CaPd2As2 (space group I4/mmm), r2SCAN structure
functional: PBEsol
(ρ₀λ)_a, constant mean free path: 17.9 ×10⁻¹⁶ Ω m²
ρ₀λ product along c (constant mean free path approximation): 10.0 ×10⁻¹⁶ Ω m²
resistivity-mean free path product ρλ in the constant-λ approximation (from the orientationally averaged conductivity): 14.2 ×10⁻¹⁶ Ω m²

half-Heusler MgPdSb (space group #216), r2SCAN structure
functional: HSE06
resistivity–mean free path product, constant-λ approximation: 11.4 ×10⁻¹⁶ Ω m²

ScRuP (scandium ruthenium phosphide) (space group #189), r2SCAN structure
functional: HSE06
(ρ₀λ)_a, constant mean free path: 129 ×10⁻¹⁶ Ω m²
ρ₀λ product along c (constant mean free path approximation): 6.78 ×10⁻¹⁶ Ω m²
resistivity-mean free path product ρλ in the constant-λ approximation (from the orientationally averaged conductivity): 18.4 ×10⁻¹⁶ Ω m²

intermetallic HfNiGa (space group #189), r2SCAN structure
functional: r2SCAN
(ρ₀λ)_a, constant mean free path: 352 ×10⁻¹⁶ Ω m²
ρ₀λ product along c (constant mean free path approximation): 8.85 ×10⁻¹⁶ Ω m²
resistivity-mean free path product ρλ in the constant-λ approximation (from the orientationally averaged conductivity): 25.3 ×10⁻¹⁶ Ω m²

Nb4B3C2 (space group Cmcm), r2SCAN structure, axes c < a < b
functional: HSE06
(ρ₀λ)_a, constant mean free path: 16.4 ×10⁻¹⁶ Ω m²
ρ₀λ product along b (constant mean free path approximation): 63.8 ×10⁻¹⁶ Ω m²
ρ₀λ product along c (constant mean free path approximation): 15.8 ×10⁻¹⁶ Ω m²
resistivity-mean free path product ρλ in the constant-λ approximation (from the orientationally averaged conductivity): 21.5 ×10⁻¹⁶ Ω m²

intermetallic Au2Al (space group #62), r2SCAN structure, axes b < a < c
functional: r2SCAN + spin-orbit coupling
(ρ₀λ)_a, constant mean free path: 14.9 ×10⁻¹⁶ Ω m²
ρ₀λ product along b (constant mean free path approximation): 12.1 ×10⁻¹⁶ Ω m²
ρ₀λ product along c (constant mean free path approximation): 23.0 ×10⁻¹⁶ Ω m²
resistivity-mean free path product ρλ in the constant-λ approximation (from the orientationally averaged conductivity): 15.5 ×10⁻¹⁶ Ω m²

B20 RhSi (space group P213), r2SCAN structure
functional: PBEsol
resistivity–mean free path product, constant-λ approximation: 74.8 ×10⁻¹⁶ Ω m²

SrCu4As2 (strontium copper arsenide) (space group #166), r2SCAN structure
functional: r2SCAN + spin-orbit coupling
(ρ₀λ)_a, constant mean free path: 29.8 ×10⁻¹⁶ Ω m²
ρ₀λ product along c (constant mean free path approximation): 38.3 ×10⁻¹⁶ Ω m²
resistivity-mean free path product ρλ in the constant-λ approximation (from the orientationally averaged conductivity): 32.2 ×10⁻¹⁶ Ω m²

intermetallic CaSn3 (space group #221), r2SCAN structure
functional: r2SCAN
remark: the lattice has imaginary phonons at 295 K in one or more functionals
resistivity–mean free path product, constant-λ approximation: 20.0 ×10⁻¹⁶ Ω m²

intermetallic LaAuSn (space group #186), r2SCAN structure
functional: LAK
remark: its Fermi surface is small, so slight doping could change this greatly
(ρ₀λ)_a, constant mean free path: 206 ×10⁻¹⁶ Ω m²
ρ₀λ product along c (constant mean free path approximation): 315 ×10⁻¹⁶ Ω m²
resistivity-mean free path product ρλ in the constant-λ approximation (from the orientationally averaged conductivity): 233 ×10⁻¹⁶ Ω m²

pyrochlore bismuth iridate, r2SCAN structure
functional: PBEsol
resistivity–mean free path product, constant-λ approximation: 22.6 ×10⁻¹⁶ Ω m²

Mg3Ir (space group P63/mmc), r2SCAN structure
functional: r2SCAN + spin-orbit coupling
(ρ₀λ)_a, constant mean free path: 16.9 ×10⁻¹⁶ Ω m²
ρ₀λ product along c (constant mean free path approximation): 15.9 ×10⁻¹⁶ Ω m²
resistivity-mean free path product ρλ in the constant-λ approximation (from the orientationally averaged conductivity): 16.6 ×10⁻¹⁶ Ω m²

Heusler ScCu2In (space group #225), r2SCAN structure
functional: r2SCAN
resistivity–mean free path product, constant-λ approximation: 13.5 ×10⁻¹⁶ Ω m²

intermetallic YCu2Sn2 (space group #129), r2SCAN structure
functional: r2SCAN
(ρ₀λ)_a, constant mean free path: 14.7 ×10⁻¹⁶ Ω m²
ρ₀λ product along c (constant mean free path approximation): 20.4 ×10⁻¹⁶ Ω m²
resistivity-mean free path product ρλ in the constant-λ approximation (from the orientationally averaged conductivity): 16.2 ×10⁻¹⁶ Ω m²

ZrPtSi (space group Pnma), r2SCAN structure, axes b < a < c
functional: PBEsol
(ρ₀λ)_a, constant mean free path: 150 ×10⁻¹⁶ Ω m²
ρ₀λ product along b (constant mean free path approximation): 93.7 ×10⁻¹⁶ Ω m²
ρ₀λ product along c (constant mean free path approximation): 130 ×10⁻¹⁶ Ω m²
resistivity-mean free path product ρλ in the constant-λ approximation (from the orientationally averaged conductivity): 120 ×10⁻¹⁶ Ω m²

Pt3Ge (platinum germanide) (space group #140), r2SCAN structure
functional: LAK
remark: the lattice has imaginary phonons at 295 K in one or more functionals
(ρ₀λ)_a, constant mean free path: 58.2 ×10⁻¹⁶ Ω m²
ρ₀λ product along c (constant mean free path approximation): 59.9 ×10⁻¹⁶ Ω m²
resistivity-mean free path product ρλ in the constant-λ approximation (from the orientationally averaged conductivity): 58.8 ×10⁻¹⁶ Ω m²

AlB2-type tantalum diboride (space group #191)
functional: LAK
remark: not checked against measurements
(ρ₀λ)_a, constant mean free path: 5.83 ×10⁻¹⁶ Ω m²
ρ₀λ product along c (constant mean free path approximation): 5.44 ×10⁻¹⁶ Ω m²
ρλ averaged over directions at constant λ: 5.69 ×10⁻¹⁶ Ω m²

intermetallic K2SnBi (space group #57), r2SCAN structure, axes c < a < b
functional: r2SCAN + spin-orbit coupling
remark: without dispersion, so weakly bound layers or chains may lie too far apart
(ρ₀λ)_a, constant mean free path: 737 ×10⁻¹⁶ Ω m²
ρ₀λ product along b (constant mean free path approximation): 565 ×10⁻¹⁶ Ω m²
ρ₀λ product along c (constant mean free path approximation): 38.9 ×10⁻¹⁶ Ω m²
resistivity-mean free path product ρλ in the constant-λ approximation (from the orientationally averaged conductivity): 104 ×10⁻¹⁶ Ω m²

Ni3Ti-type ZrPd3, r2SCAN structure
functional: r2SCAN + spin-orbit coupling
(ρ₀λ)_a, constant mean free path: 41.8 ×10⁻¹⁶ Ω m²
ρ₀λ product along c (constant mean free path approximation): 24.9 ×10⁻¹⁶ Ω m²
resistivity-mean free path product ρλ in the constant-λ approximation (from the orientationally averaged conductivity): 34.1 ×10⁻¹⁶ Ω m²

La3V2N6 (lanthanum vanadium nitride) (space group #139), r2SCAN structure
functional: LAK
(ρ₀λ)_a, constant mean free path: 22.5 ×10⁻¹⁶ Ω m²
ρ₀λ product along c (constant mean free path approximation): 281 ×10⁻¹⁶ Ω m²
resistivity-mean free path product ρλ in the constant-λ approximation (from the orientationally averaged conductivity): 32.5 ×10⁻¹⁶ Ω m²

intermetallic Ca5Hg3 (space group #140), r2SCAN structure
functional: HSE06
(ρ₀λ)_a, constant mean free path: 24.6 ×10⁻¹⁶ Ω m²
ρ₀λ product along c (constant mean free path approximation): 17.5 ×10⁻¹⁶ Ω m²
resistivity-mean free path product ρλ in the constant-λ approximation (from the orientationally averaged conductivity): 21.6 ×10⁻¹⁶ Ω m²

B32 sodium thallide, r2SCAN structure
functional: r2SCAN
remark: the lattice has imaginary phonons at 295 K in one or more functionals
resistivity–mean free path product, constant-λ approximation: 29.0 ×10⁻¹⁶ Ω m²

Au2Be (space group I4/mmm), r2SCAN structure
functional: r2SCAN + spin-orbit coupling
(ρ₀λ)_a, constant mean free path: 9.02 ×10⁻¹⁶ Ω m²
ρ₀λ product along c (constant mean free path approximation): 9.30 ×10⁻¹⁶ Ω m²
resistivity-mean free path product ρλ in the constant-λ approximation (from the orientationally averaged conductivity): 9.11 ×10⁻¹⁶ Ω m²

LaRe2Si2 (lanthanum rhenium silicide) (space group #74), r2SCAN structure, axes a < b < c
functional: r2SCAN
(ρ₀λ)_a, constant mean free path: 21.9 ×10⁻¹⁶ Ω m²
ρ₀λ product along b (constant mean free path approximation): 27.4 ×10⁻¹⁶ Ω m²
ρ₀λ product along c (constant mean free path approximation): 104 ×10⁻¹⁶ Ω m²
resistivity-mean free path product ρλ in the constant-λ approximation (from the orientationally averaged conductivity): 32.7 ×10⁻¹⁶ Ω m²

L12 ScGa3 (space group #221)
functional: HSE06
remark: not checked against measurements
resistivity–mean free path product, constant-λ approximation: 9.30 ×10⁻¹⁶ Ω m²

4H-silver (space group #194), r2SCAN structure
functional: LAK
(ρ₀λ)_a, constant mean free path: 8.48 ×10⁻¹⁶ Ω m²
ρ₀λ product along c (constant mean free path approximation): 8.80 ×10⁻¹⁶ Ω m²
resistivity-mean free path product ρλ in the constant-λ approximation (from the orientationally averaged conductivity): 8.58 ×10⁻¹⁶ Ω m²

Zr3Cu4Si4 (zirconium copper silicide) (space group #71), r2SCAN structure, axes a < b < c
functional: r2SCAN
(ρ₀λ)_a, constant mean free path: 22.9 ×10⁻¹⁶ Ω m²
ρ₀λ product along b (constant mean free path approximation): 14.0 ×10⁻¹⁶ Ω m²
ρ₀λ product along c (constant mean free path approximation): 19.9 ×10⁻¹⁶ Ω m²
resistivity-mean free path product ρλ in the constant-λ approximation (from the orientationally averaged conductivity): 18.2 ×10⁻¹⁶ Ω m²

intermetallic YCuPb (space group #186), r2SCAN structure
functional: HSE06
(ρ₀λ)_a, constant mean free path: 62.2 ×10⁻¹⁶ Ω m²
ρ₀λ product along c (constant mean free path approximation): 139 ×10⁻¹⁶ Ω m²
resistivity-mean free path product ρλ in the constant-λ approximation (from the orientationally averaged conductivity): 76.3 ×10⁻¹⁶ Ω m²